Crystal, Space group, Method, Magnetic moment per atom [Bohr magnetons per atom]
Bi2Si3O9, "P6_3/m, #176", HSE06+D3, 0.00
barium yttrium oxide, "Pnma, #62", HSE06, 0.00
GaSiO3, P-31m, HSE06, 0.00
W2SbAs3O12, Pm, r2SCAN, 0.00